hydroxyl-covered monoclinic HfO$_{2}$($\bar{1}$11) with OH densities of 2.3 nm⁻² (terminal) and 2.3 nm⁻² (bridging), surface Hf atom (bonded to 6 O, and to O of the adsorbate; 1.9 Å below the adsorbate-free surface's top heavy atom; one of 2 alike) beside intact adsorbed 2,2,6,6-tetramethyl-3,5-heptanedione (enol), coverage 0.57 per nm² | r²SCAN on r²SCAN+rVV10 geometries (remark: at best metastable, as a reacted form is lower) | Bader charge of Hf (ground state) 2.64 e | Bader charge of Hf (with the core hole, counting its charge) 2.78 e | range of the initial-state Hf 4f7/2 shifts over the like atoms (highest less lowest) 0.11 eV